r2SCAN+rVV10 gives a nanosheet of SnB2O3F2 [P31m] (number of layers: 2) a calculated min. direct gap of 0.185 eV.